{"formula": "FeMn2LiO4", "sg": "No. 82", "xc": "r2SCAN", "mass per unit volume [g/cm^3]": 4.18, "signed distance to the hull of all other phases (positive above) [meV/atom]": 13, "E_coh per atom [eV/atom]": 4.93}
{"formula": "P", "sg": "No. 65", "xc": "r2SCAN+rVV10", "mass per unit volume [g/cm^3]": 3.38, "signed distance to the hull of all other phases (positive above) [meV/atom]": 235, "E_coh per atom [eV/atom]": 3.31, "electronic density of states at the Fermi level N(E_F) [per eV per atom]": 0.41, "lab value": "P (P4 molecular solid): density 1.82 g/cm³ (298 K); P (white, I-43m): cohesive energy 75.18 kcal/mol (enthalpy of atomisation at 298.15 K)"}
{"formula": "Zr2PdNaF11", "sg": "No. 12", "xc": "r2SCAN", "mass per unit volume [g/cm^3]": 3.84, "signed distance to the hull of all other phases (positive above) [meV/atom]": 12, "E_coh per atom [eV/atom]": 5.14}
{"formula": "LuTlSe2", "sg": "No. 194", "xc": "r2SCAN", "mass per unit volume [g/cm^3]": 7.88, "E_coh per atom [eV/atom]": 4.38}